HSE06 hybrid DFT gives ZrMo3CN3 [P3m1] an average DOS within approximately ±0.2 eV of the Fermi level of 0.304 states/eV per atom.